[r²SCAN+rVV10] MnZn4Te5 in Cm: Mn spin moment magnitude (with SOC) = 4.32 Bohr magnetons
[r2SCAN meta-GGA] GaCu4Ge in Imma: DOS at E_F = 0.19 per eV per atom
[r2SCAN meta-GGA] Ni4BaSb2 in R-3m: Re ε_r at 633 nm wavelength = -3.7, dielectric loss factor ε″ at 633 nm wavelength = 11
[r2SCAN meta-GGA] Mo2Nb3Ta4 in P-1: density of states at the Fermi level with spin-orbit coupling = 1.03 per eV per atom
[r2SCAN meta-GGA] IrMnCeSi2 in I-4m2: average partial charge on cerium by Bader partitioning = 1.50 e, average partial charge on manganese by Bader partitioning = 0.55 e, average partial charge on iridium by Bader partitioning = -1.65 e, average partial charge on silicon by Bader partitioning = -0.20 e
[HSE06 hybrid DFT] FeYRbBr6 in C2: magnitude of the largest Fe magnetic moment within atomic spheres = 3.65 Bohr magnetons
[r2SCAN meta-GGA] MnCe2RaS5 in I4/mcm: E_form = -2.1 eV/atom
[HSE06 hybrid DFT] Cs2PdS2O8 in P-1: calculated band gap = 3.8 eV
[r2SCAN meta-GGA] MgAlVS4 in Imma: bandgap pressure coefficient α_P = -29.8 meV/GPa, calculated derivative of the band gap with respect to ln V = 2.55 eV, calculated dE_g^dir/d ln V = 2.46 eV, logarithmic volume derivative of the magnetic moment = 0.22, modulus of hydrostatic compression = 85.5 GPa
[r2SCAN meta-GGA] Ba4IrAg2 in C2/m: L* value = 73, redness (a*) = 2, yellowness (b*) = 0.00, C* = 2
[r²SCAN+U] K2Fe(SO4)2·2H2O in P-1: modulus of rigidity = 17.6 GPa, E = 45.4 GPa, Poisson's ratio ν = 0.29, density = 2.70 g/cm3, modulus of hydrostatic compression = 32.4 GPa, universal anisotropy index A^U = 1.3
[r²SCAN shifted to the HSE06 gap] SrGeF in R-3m: calculated absorption edge offset above E_g = 0.54 eV, photon energy hν at the 10 per micron onset of direct absorption = 1.89 eV, direct absorption coefficient at 589 nm = 16 per μm, ideal PCE at 0.5 μm absorber thickness (direct transitions only) = 20.9 %